Relaxed structures from a DFT study of interstitial H near the interface of monoclinic ZrO2(001) on amorphous SiO2

They can include metastable forms and reference structures, such as a clean host or a free molecule. Learned potentials proposed many of the starting structures, and made any amorphous part.

A periodic cell (HO356Si78Zr100, charge -1), relaxed in HSE06:
535
Lattice="11.6852 11.6515 0 -11.4247 11.6515 0 0 0 26.6745" pbc="T T T"
O 0.508 4.105 0.113
O 2.884 8.694 0.144
O -3.545 8.892 0.12
O 8.012 8.892 0.149
O -8.086 11.407 0.105
O 3.486 11.412 0.107
O -0.818 13.496 0.148
O 0.688 15.766 0.091
O 3.022 20.355 0.127
O -0.958 1.819 0.164
O 1.145 6.813 0.232
O 1.312 18.461 0.228
O -5.208 15.804 0.354
O 6.368 15.83 0.354
O 0.591 9.389 0.535
O -8.634 13.931 0.542
O 2.936 13.943 0.544
O 0.723 21.034 0.522
O -1.835 5.363 0.559
O -1.664 16.985 0.596
Zr -5.797 11.483 0.668
Zr 5.755 11.477 0.676
O -3.909 11.911 0.663
O 7.639 11.928 0.659
O -6.098 7.079 0.839
O 5.451 7.068 0.862
Zr 3.526 6.815 1.05
Zr -1.473 9.082 1.002
Zr 3.663 18.474 1.023
Zr -1.345 20.719 1.005
Zr 0.8 2.248 1.281
Zr -3.72 4.516 1.287
Zr 0.938 13.905 1.272
Zr -3.603 16.174 1.261
Zr 9.32 12.436 1.445
Zr -2.23 12.45 1.438
Zr -6.658 14.853 1.409
Zr 4.914 14.862 1.422
Zr 0.132 5.639 1.622
Zr -9.123 10.182 1.582
Zr 2.433 10.184 1.588
Zr 0.275 17.288 1.618
Zr 6.865 8.041 1.703
Zr -4.691 8.051 1.696
O 3.669 4.908 1.823
O -10.217 11.97 1.825
O 1.344 11.975 1.821
O -3.04 14.368 1.842
O 3.805 16.569 1.802
O -5.645 9.81 1.913
O 5.913 9.808 1.917
O 8.52 14.36 1.858
O -0.826 7.421 2.051
O -0.677 19.072 2.058
O -1.357 10.794 2.435
O 10.196 10.786 2.442
O -5.92 13.125 2.395
O 5.639 13.127 2.397
O -3.758 6.221 2.498
O -3.622 17.866 2.493
O 0.913 3.819 2.594
O -8.243 8.454 2.613
O 3.31 8.459 2.627
O 1.05 15.471 2.583
O -2.86 8.738 2.748
O -0.63 1.758 2.798
O 1.751 6.328 2.825
O 8.7 8.728 2.756
O -7.661 11.051 2.823
O 3.899 11.054 2.818
O -0.5 13.414 2.785
O 1.888 17.98 2.827
O -5.059 15.7 2.869
O 6.497 15.696 2.874
O -1.139 5.171 3.27
O 1.255 9.825 3.303
O -3.223 12.228 3.321
O 8.328 12.219 3.327
O -7.874 14.514 3.27
O 3.693 14.525 3.266
O -0.987 16.828 3.283
O 1.385 21.472 3.3
O -5.612 7.657 3.538
O 5.948 7.656 3.55
Zr 2.661 4.649 3.744
Zr -11.196 11.658 3.707
Zr 0.355 11.663 3.7
Zr -4.217 13.978 3.732
Zr 7.344 13.971 3.74
Zr 2.792 16.307 3.74
Zr -1.977 7.041 3.752
Zr -6.667 9.437 3.786
Zr 4.89 9.437 3.788
Zr -1.837 18.688 3.754
Zr -2.812 10.402 4.122
Zr 8.748 10.392 4.128
Zr -7.416 12.717 4.058
Zr 4.14 12.72 4.054
Zr -0.601 3.392 4.202
Zr -5.178 5.748 4.205
Zr 1.795 8.012 4.168
Zr -0.473 15.045 4.195
Zr -5.047 17.394 4.205
Zr 1.927 19.664 4.164
O 4.372 5.429 4.521
O -4.831 10.121 4.498
O 6.728 10.123 4.497
O -9.465 12.435 4.465
O 2.09 12.445 4.452
O -2.486 14.721 4.548
O 4.505 17.081 4.519
O -2.614 3.064 4.555
O -0.224 7.615 4.608
O -0.088 19.268 4.613
O -0.933 10.658 5.077
O 10.628 10.654 5.085
O -5.525 12.994 5.069
O 6.031 12.992 5.069
O 1.442 15.327 5.142
O 1.312 3.673 5.155
O -3.278 5.991 5.155
O -7.885 8.33 5.198
O 3.669 8.329 5.202
O -3.145 17.641 5.155
O -0.292 1.482 5.396
O 2.102 6.123 5.45
O -2.504 8.452 5.414
O -7.114 10.808 5.394
O 4.439 10.809 5.387
O -0.164 13.131 5.384
O -4.747 15.458 5.434
O 6.811 15.459 5.435
O 2.236 17.775 5.447
O -2.371 20.103 5.413
O -7.8 13.725 5.945
O 3.755 13.726 5.939
O -0.971 4.434 6.002
O 1.378 9.058 5.952
O -3.202 11.409 5.959
O 8.358 11.405 5.967
O -0.84 16.078 6.003
O 1.513 20.715 5.952
O 6.01 6.645 6.099
O -5.546 6.657 6.093
Zr 1.616 1.75 6.343
Zr -5.208 11.054 6.343
Zr 6.35 11.052 6.338
Zr 1.745 13.401 6.331
Zr -2.999 4.091 6.398
Zr 3.969 6.408 6.424
Zr -0.604 8.687 6.391
Zr -2.87 15.741 6.396
Zr 4.1 18.062 6.422
Zr -0.471 20.345 6.39
Zr -1.442 12.076 6.742
Zr 5.491 14.426 6.748
Zr 0.785 5.106 6.831
Zr -3.789 7.411 6.827
Zr -8.414 9.741 6.786
Zr 3.141 9.737 6.782
Zr 10.118 12.076 6.753
Zr -6.065 14.427 6.753
Zr 0.917 16.759 6.82
Zr -3.657 19.06 6.823
O -4.763 9.203 7.146
O 6.782 9.195 7.131
O -9.37 11.548 7.099
O 2.174 11.542 7.081
O 4.409 4.572 7.187
O -2.367 13.913 7.179
O 9.194 13.917 7.185
O 4.55 16.229 7.183
O -0.133 6.913 7.281
O 0.004 18.568 7.277
O -0.595 10.375 7.675
O -5.176 12.723 7.697
O 6.382 12.723 7.692
O -0.458 22.027 7.685
O 1.662 3.394 7.772
O -2.918 5.716 7.81
O -7.52 8.037 7.806
O 4.031 8.035 7.806
O 1.791 15.049 7.752
O -2.785 17.365 7.814
O 0.129 1.296 8.014
O -6.706 10.606 7.985
O 4.847 10.604 7.971
O 0.255 12.948 7.996
O -4.328 15.304 8.04
O 7.232 15.306 8.041
O 2.485 5.964 8.082
O -2.104 8.258 8.083
O 2.622 17.617 8.076
O -1.971 19.912 8.07
O 2.023 9.384 8.541
O 2.161 21.039 8.546
O -2.537 11.743 8.555
O 9.031 11.751 8.563
O -7.113 14.111 8.588
O 4.444 14.111 8.577
O -0.309 4.751 8.674
O -4.83 7.1 8.73
O 6.727 7.104 8.727
O -0.179 16.406 8.664
Zr -10.43 11.221 8.946
Zr 1.112 11.214 8.925
Zr 3.355 4.25 9.027
Zr -5.823 8.89 8.994
Zr 5.731 8.891 8.985
Zr -3.44 13.551 8.952
Zr 8.122 13.551 8.955
Zr 3.492 15.902 9.019
Zr -1.231 6.574 9.126
Zr -1.091 18.233 9.111
Zr -6.684 12.269 9.335
Zr 4.877 12.264 9.318
Zr 0.169 2.929 9.438
Zr -2.098 9.931 9.389
Zr 9.472 9.93 9.39
Zr 0.302 14.583 9.414
Zr -4.384 5.258 9.474
Zr 2.517 7.631 9.488
Zr -4.262 16.916 9.477
Zr 2.661 19.282 9.486
O 7.469 9.638 9.746
O -8.684 11.919 9.735
O 2.868 11.91 9.703
O -4.089 9.619 9.779
O -1.828 2.453 9.939
O -1.697 14.107 9.919
O -6.278 16.591 9.899
O 5.289 16.588 9.909
O 0.54 7.177 9.961
O 0.686 18.826 9.957
O -0.22 10.236 10.232
O -0.074 21.894 10.242
O -4.791 12.525 10.3
O 6.77 12.515 10.289
O 2.169 14.864 10.344
O 2.04 3.215 10.382
O -2.528 5.422 10.442
O -7.098 7.812 10.428
O 4.447 7.819 10.425
O -2.398 17.114 10.463
O 0.493 1.01 10.628
O -6.349 10.314 10.569
O 5.204 10.312 10.555
O 0.617 12.651 10.603
O -4.006 14.979 10.58
O 7.544 14.973 10.582
O 2.871 5.645 10.677
O 3.01 17.293 10.667
O -1.62 19.654 10.749
O -1.769 7.972 10.79
O 2.126 8.923 11.143
O -7.061 13.295 11.132
O 4.49 13.284 11.104
O 2.275 20.591 11.14
O 9.055 11.04 11.19
O -2.514 11.059 11.18
O -0.212 3.909 11.314
O -0.073 15.559 11.294
O -4.675 17.831 11.534
O -4.791 6.193 11.582
Zr -9.071 12.897 11.622
Zr 2.478 12.871 11.578
Zr -2.123 15.3 11.644
Zr -2.263 3.662 11.65
Zr 4.751 5.98 11.668
Zr 7.133 10.54 11.652
Zr -4.426 10.564 11.664
Zr 4.893 17.628 11.67
Zr 0.27 19.986 11.75
Zr 0.118 8.325 11.76
Zr -5.246 13.897 11.843
Zr 6.314 13.871 11.831
Zr 3.881 9.549 11.929
Zr -7.671 9.566 11.944
Zr -0.717 11.637 11.88
Zr 10.847 11.638 11.901
Zr 1.582 4.636 12.096
Zr 1.711 16.29 12.07
O 7.586 8.811 12.356
O -3.961 8.852 12.429
O 3.042 11.232 12.368
O -8.491 11.252 12.39
Zr -2.918 18.73 12.353
Zr -3.078 7.116 12.462
O 5.176 15.523 12.537
O -6.369 15.563 12.535
O 1.476 6.932 12.598
O 1.635 18.601 12.589
O -0.481 9.92 12.729
O -0.308 21.576 12.743
O 7.384 12.34 12.924
O -4.168 12.364 12.932
O -1.73 13.32 12.871
O 9.829 13.297 12.898
O 2.708 14.572 12.899
O 2.611 2.952 12.975
O -7.518 7.8 13.043
O 4.011 7.79 13.037
O -2.125 4.991 13.145
O 5.492 10.611 13.123
O -6.049 10.662 13.132
O 7.812 14.74 13.091
O -3.745 14.762 13.096
O -1.957 16.609 13.127
O -0.985 7.127 13.243
O -10.705 12.306 13.225
O 0.806 12.276 13.22
O -0.824 18.756 13.171
O 3.309 5.465 13.313
O 3.46 17.118 13.302
Si 2.728 6.956 13.621
O 4.921 13.252 13.644
Si 4.17 14.766 13.586
Si 2.882 18.607 13.611
O 0.472 4.839 13.689
O -6.612 13.319 13.706
Si -3.126 13.391 13.708
Si 8.42 13.365 13.71
Si -7.347 14.857 13.653
O 0.63 16.501 13.676
Si -0.884 5.636 13.987
Si -0.737 17.288 13.967
O 1.57 9.883 14.308
Si 5.168 11.702 14.274
Si -6.349 11.753 14.293
O -3.204 18.629 14.309
O 1.763 21.562 14.304
O -3.397 7.02 14.443
Si 0.806 11.345 14.531
Si -10.683 11.376 14.537
O 2.278 7.47 15.087
O -0.699 11.074 15.121
O 10.925 11.121 15.125
O -7.583 11.177 15.119
O 3.912 11.161 15.092
O 4.097 15.23 15.084
O -7.271 15.421 15.128
O 2.447 19.124 15.083
O 8.317 13.338 15.331
O -3.196 13.362 15.331
O -5.243 11.918 15.441
O 6.262 11.895 15.426
O 9.148 9.186 15.455
O -1.056 5.421 15.582
Si 1.611 8.861 15.584
O -0.906 17.086 15.563
Si 1.788 20.525 15.567
O -2.504 9.169 15.671
Si -3.089 19.435 15.689
O -9.869 12.024 15.796
O 1.619 12.014 15.779
Si -3.233 7.72 15.875
O 0.074 8.727 16.049
O 0.256 20.405 16.03
Si -0.949 21.506 16.045
O 6.845 8.135 16.141
Si -1.113 9.845 16.107
Si 2.905 11.189 16.339
Si -4.491 13.042 16.311
Si 7.012 13.015 16.299
Si -8.595 11.182 16.358
O -4.689 7.891 16.533
O 6.113 14.365 16.532
O -5.384 14.372 16.589
Si 4.727 15.228 16.559
O -9.01 9.64 16.691
O 2.48 9.658 16.701
Si -6.749 15.271 16.653
O 4.876 16.79 16.923
O -2.318 18.651 16.904
O -2.407 6.928 17.049
Si -1.181 5.881 17.126
Si -1.122 17.584 17.09
O 4.874 5.073 17.285
O -7.952 14.504 17.406
O 4.652 7.748 17.46
O 10.258 10.363 17.545
O 3.595 14.582 17.5
O 0.193 6.575 17.606
Si 6.199 8.286 17.612
O -1.231 10.413 17.596
O 3.523 11.942 17.61
O 0.25 18.282 17.604
O -6.93 7.717 17.71
O -7.997 11.886 17.663
O -4.157 12.367 17.738
O 7.33 12.357 17.732
Si -5.429 8.342 17.879
O -5.2 9.93 17.985
O 6.377 9.872 17.969
Si 4.312 17.834 18.035
O 2.664 6.127 18.241
Si 4.277 6.324 18.173
O -1.378 16.421 18.232
O 2.724 17.732 18.228
O -1.434 4.707 18.254
Si -8.352 13.3 18.383
Si 3.175 13.318 18.397
O 1.502 1.66 18.725
O 6.895 7.346 18.676
O 1.606 13.33 18.742
Si 1.218 6.435 18.849
Si -4.484 11.149 18.78
Si 7.049 11.096 18.759
Si 1.271 18.092 18.833
Si 10.102 10.687 19.11
Si -1.439 10.704 19.159
O -4.886 7.715 19.285
O -3.043 10.771 19.441
O 8.513 10.795 19.422
O 10.911 12.049 19.433
O 5.069 17.376 19.385
O -0.669 12.074 19.512
Si -0.754 4.406 19.727
O 4.846 6.327 19.657
O 1.234 7.804 19.693
O -7.426 13.417 19.684
O 4.11 13.388 19.694
Si -0.718 16.096 19.717
O 1.386 19.449 19.685
O 0.628 5.25 19.792
O 0.683 16.924 19.78
Si 0.362 1.458 19.861
O -5.575 11.514 19.911
O 5.965 11.488 19.899
Si 0.468 13.156 19.889
O -0.412 2.859 20.007
O -0.754 9.525 20.036
O -0.327 14.55 19.982
O -0.613 21.173 19.992
Si -5.407 6.458 20.153
Si 6.264 7.014 20.27
O -4.174 5.455 20.378
O -9.743 10.194 20.496
O 1.789 10.223 20.506
O -4.068 17.425 20.509
H 6.559 8.433 20.629
Si 0.694 9.019 20.572
Si 0.82 20.665 20.554
Si 4.946 12.442 20.696
Si -6.606 12.473 20.702
O -1.741 4.832 20.946
O -1.682 16.516 20.941
O -10.29 12.621 21.223
O 1.268 12.666 21.239
O -7.768 11.665 21.539
O 5.929 13.399 21.543
Si -3.203 4.997 21.585
O -6.039 6.859 21.599
Si -9.364 11.325 21.605
Si 2.177 11.351 21.616
O 3.78 11.671 21.561
O -5.625 13.4 21.564
Si -3.139 16.766 21.607
O 5.564 6.913 21.869
O 0.548 8.586 22.133
O -3.735 15.306 22.127
O -6.28 15.86 22.121
O 5.38 15.892 22.094
O 0.664 20.236 22.116
O 7.887 15.235 22.182
Si -5.212 14.698 22.418
Si 6.378 14.659 22.421
Si 5.074 5.716 22.747
O -3.214 6.176 22.727
Si 5.215 17.392 22.688
O -3.034 17.786 22.898
O -9.813 10.694 23.057
O 1.723 10.722 23.067
O 3.726 17.524 23.239
O 3.579 5.833 23.321
Si 0.773 9.441 23.484
Si 0.902 21.079 23.474
O 6.188 14.124 23.948
O -5.483 5.889 23.96
Si -4.071 6.638 24.041
O -0.656 9.923 24.047
O -5.369 14.129 23.951
O -5.36 17.35 24.067
Si -4.005 18.198 24.136
O -0.514 21.574 24.051
O -4.319 8.213 24.303
O 7.154 8.125 24.405
O -1.204 12.359 24.443
O -0.268 2.988 24.54
O 1.727 4.623 24.502
O 10.312 12.34 24.457
O -0.067 14.644 24.518
O 1.851 16.37 24.458
O 8.388 10.39 24.561
O -3.164 10.47 24.568
Si 3.232 5.141 24.726
O 1.362 8.52 24.679
O -7.878 13.074 24.675
O 3.675 13.094 24.677
Si 3.369 16.844 24.672
O 1.494 20.151 24.664
O -0.73 5.529 24.858
Si 9.892 10.827 24.892
Si -1.645 10.858 24.89
O -0.634 17.161 24.871
Si -6.592 14.067 24.978
Si 4.955 14.089 24.973
O 4.296 15.554 25.026
O -7.273 15.512 25.134
Si 0.325 4.357 25.174
Si 0.472 16.032 25.159
Si -0.383 1.599 25.311
O -3.299 6.067 25.348
Si -4.173 9.461 25.348
Si -0.223 13.269 25.304
Si 7.362 9.414 25.366
O -3.221 17.679 25.491
O -10.295 12.718 25.741
O -5.504 10.258 25.772
O 6.054 10.254 25.792
O 1.275 12.718 25.758
O 3.598 17.867 25.846
O 3.42 6.17 25.907
Si -1.771 6.257 25.854
Si -1.662 17.88 25.887
O -1.336 7.772 26.092
Si -8.66 12.736 26.057
Si 2.91 12.743 26.066
O -1.216 19.395 26.111
Si 1.386 8.294 26.276
Si 1.525 19.944 26.265
O -6.159 13.457 26.439
O 5.392 13.497 26.436
O -1.508 10.844 26.509
O 10.032 10.824 26.511
